Calculations on RhIrGa2 [P4/mmm] with r²SCAN yield a plasma frequency of 5.01 eV, an RMS Fermi velocity of 6.22 ×10⁵ m/s, a ρλ of 15.4 ×10⁻¹⁶ Ω m², an ω_p,min of 4.86 eV, a maximum plasma frequency of 5.09 eV and a resistivity–mean free path product along the best axis of 15.0 ×10⁻¹⁶ Ω m². With r²SCAN, we obtain for Cu14AuGe [Amm2] a plasma frequency of 6.11 eV, an RMS Fermi velocity of 7.47 ×10⁵ m/s, a ρλ of 10.6 ×10⁻¹⁶ Ω m², an ω_p,min of 5.96 eV, a maximum plasma frequency of 6.24 eV and a resistivity–mean free path product along the best axis of 10.3 ×10⁻¹⁶ Ω m². With r²SCAN, we obtain for Ca3Ag3SiP2 [P-62m] a plasma frequency of 2.79 eV, an RMS Fermi velocity of 5.12 ×10⁵ m/s, a ρλ of 34.9 ×10⁻¹⁶ Ω m², an ω_p,min of 2.13 eV, a maximum plasma frequency of 3.79 eV and a resistivity–mean free path product along the best axis of 20.9 ×10⁻¹⁶ Ω m². With r²SCAN, we obtain for Nb2Ru5GaB2 [P4/mbm] a plasma frequency of 3.60 eV, an RMS Fermi velocity of 3.89 ×10⁵ m/s, a ρλ of 15.9 ×10⁻¹⁶ Ω m², an ω_p,min of 2.01 eV, a maximum plasma frequency of 5.55 eV and a resistivity–mean free path product along the best axis of 7.25 ×10⁻¹⁶ Ω m². Calculations on FeSbTe [P21/c] with r²SCAN yield a plasma frequency of 1.10 eV, an RMS Fermi velocity of 2.88 ×10⁵ m/s, a ρλ of 130 ×10⁻¹⁶ Ω m², an ω_p,min of 0.96 eV, a maximum plasma frequency of 1.26 eV and a resistivity–mean free path product along the best axis of 112 ×10⁻¹⁶ Ω m². With r²SCAN, we obtain for PtCu2 [C2/m] a plasma frequency of 5.77 eV, an RMS Fermi velocity of 6.29 ×10⁵ m/s, a ρλ of 10.1 ×10⁻¹⁶ Ω m², an ω_p,min of 5.44 eV, a maximum plasma frequency of 6.09 eV and a resistivity–mean free path product along the best axis of 9.04 ×10⁻¹⁶ Ω m². With r²SCAN+rVV10, we obtain for Ba3LaTe4 [Cmmm] a plasma frequency of 2.74 eV, an RMS Fermi velocity of 6.05 ×10⁵ m/s, a ρλ of 40.0 ×10⁻¹⁶ Ω m², an ω_p,min of 2.60 eV, a maximum plasma frequency of 2.83 eV and a resistivity–mean free path product along the best axis of 37.8 ×10⁻¹⁶ Ω m². Calculations on Ba5Sr [Cm] with r²SCAN yield a plasma frequency of 1.36 eV, an RMS Fermi velocity of 3.69 ×10⁵ m/s, a ρλ of 102 ×10⁻¹⁶ Ω m², an ω_p,min of 1.04 eV, a maximum plasma frequency of 1.83 eV and a resistivity–mean free path product along the best axis of 60.6 ×10⁻¹⁶ Ω m². With r²SCAN, we obtain for Pu3Al [Pm-3m] a plasma frequency of 3.13 eV, an RMS Fermi velocity of 3.86 ×10⁵ m/s, a ρλ of 21.1 ×10⁻¹⁶ Ω m² and a spin polarisation of the current of -34 %. Calculations on V3Cr2Ru3 [Immm] with r²SCAN yield a plasma frequency of 3.82 eV, an RMS Fermi velocity of 3.13 ×10⁵ m/s, a ρλ of 11.4 ×10⁻¹⁶ Ω m², an ω_p,min of 1.86 eV, a maximum plasma frequency of 4.54 eV and a resistivity–mean free path product along the best axis of 8.06 ×10⁻¹⁶ Ω m². Calculations on Fe4NiRh5 [P4/mmm] with r²SCAN yield a plasma frequency of 5.04 eV, an RMS Fermi velocity of 5.20 ×10⁵ m/s, a ρλ of 14.2 ×10⁻¹⁶ Ω m², an ω_p,min of 4.68 eV, a maximum plasma frequency of 5.21 eV and a resistivity–mean free path product along the best axis of 11.8 ×10⁻¹⁶ Ω m². Calculations on Cs2HgTeBr6 [Fm-3m] with r²SCAN+rVV10 yield a plasma frequency of 0.74 eV, an RMS Fermi velocity of 4.88 ×10⁵ m/s and a ρλ of 558 ×10⁻¹⁶ Ω m². With r²SCAN, we obtain for V2NiIr9 [P4/mmm] a plasma frequency of 3.94 eV, an RMS Fermi velocity of 2.96 ×10⁵ m/s, a ρλ of 11.3 ×10⁻¹⁶ Ω m², an ω_p,min of 3.31 eV, a maximum plasma frequency of 4.23 eV and a resistivity–mean free path product along the best axis of 9.77 ×10⁻¹⁶ Ω m². With r²SCAN, we obtain for MgRhAu [Cm] a plasma frequency of 4.69 eV, an RMS Fermi velocity of 5.00 ×10⁵ m/s, a ρλ of 11.9 ×10⁻¹⁶ Ω m², an ω_p,min of 4.27 eV, a maximum plasma frequency of 5.29 eV and a resistivity–mean free path product along the best axis of 9.66 ×10⁻¹⁶ Ω m². Calculations on Ca3YSn12 [P4/mmm] with r²SCAN yield a plasma frequency of 4.89 eV, an RMS Fermi velocity of 8.15 ×10⁵ m/s, a ρλ of 18.1 ×10⁻¹⁶ Ω m², an ω_p,min of 4.88 eV, a maximum plasma frequency of 4.89 eV and a resistivity–mean free path product along the best axis of 18.0 ×10⁻¹⁶ Ω m². With r²SCAN, we obtain for HfIrAuZn [I-4m2] a plasma frequency of 1.69 eV, an RMS Fermi velocity of 3.73 ×10⁵ m/s, a ρλ of 76.8 ×10⁻¹⁶ Ω m², an ω_p,min of 1.54 eV, a maximum plasma frequency of 1.76 eV and a resistivity–mean free path product along the best axis of 74.8 ×10⁻¹⁶ Ω m².